* tetragonal In2TaTi3 (P4/mmm): DFT-r2SCAN electrons per atom (filled shells, Ti 3d) 2.9, band centre from the Fermi level (filled shells, Ti 3d) -1.30 eV, electrons per atom (filled shells, Ta 5d) 4.2, band centre from the Fermi level (filled shells, Ta 5d) -1.49 eV, electrons per atom (filled shells, In 5s) 1.1, band centre from the Fermi level (filled shells, In 5s) -6.19 eV
* orthorhombic Fe2MnGe2 (Pmma): DFT-r2SCAN electrons per atom (filled shells, Ge 4p) 3.1, band centre from the Fermi level (filled shells, Ge 4p) -3.75 eV